Calculated properties

RhIrB2 [P-6m2, hexagonal] by r2SCAN → net magnetic moment 0.0 μB per atom